First-principles data

- BaAlCu<sub>2</sub> (No. 160): r2SCAN+D3(BJ) volume 23.0 Å³ per atom
- InAlPSb (R3m): PBEsol volume 27.2 Å³ per atom